DFT results

crystal, symmetry, case, theory, median free path ℓ of the phonons that carry heat [nm], median heat-carrier speed [km/s], median τ_ph (heat carriers) [ps]
BaAl2Te4, P4/nbm, at 600 K, r2SCAN+rVV10, 15, 1.6, 8.4
Ca2InVO6, No. 14, 300 K, r2SCAN, 21, 3.5, 4.3
YOS, No. 64, 300 K, r2SCAN, 9.9, 3.4, 3.4
Hf2Se3S, P-3m1, at 300 K, r2SCAN+rVV10, 99, 2.6, 35
rutile MgF2, P42/mnm, at 600 K, r2SCAN, 5.8, 3.8, 1.6
SrPdO3, No. 63, 300 K, r2SCAN, 45, 3.2, 14
Na2MoO4, Fd-3m, at 600 K, r2SCAN, 4.2, 2.6, 1.5
BiGeTe3, No. 12, 300 K, r2SCAN+rVV10, 7.6, 1.3, 6.2
BiScIn2O6, R3, at 600 K, r2SCAN, 30, 2.6, 9.2
perovskite SrHfS3, -, 300 K, r2SCAN, 29, 2.3, 11
Mn3TeO6, No. 148, 300 K, r2SCAN+U, 32, 3.0, 8.4
ordered Ba1.5Sr0.5Si, No. 26, 300 K, r2SCAN, 17, 1.5, 10
Mo2C, No. 162, 300 K, r2SCAN, 58, 3.2, 20
Sr3YFeO6, No. 167, 600 K, r2SCAN+U, 11, 3.2, 2.9
ErAsSe, No. 62, 600 K, r2SCAN, 7.9, 2.0, 4.3
NaCuPO4, P212121, at 300 K, r2SCAN, 11, 2.6, 3.4